We ran DFT (r2SCAN) on an N dangling bond (backed by two Si) with added OH near the interface of Si4O5N2 on Si(001) (4.5 Å into the a-Si4O5N2 from interface 2) (remark: one site in one model; this method missed its lab check) and found that its oxygen-hydrogen bond length, charge state 0 is 0.976 Å, its harmonic wavenumber of the O-H stretching vibration for charge state 0 is 3548 1/cm, its anharmonic O-H stretch LVM frequency, charge state 0 is 3329 1/cm, its harmonic O-D bond-stretching wavenumber, charge state q = 0 is 2583 1/cm and its anharmonic O-D stretching frequency, charge state 0 is 2467 1/cm.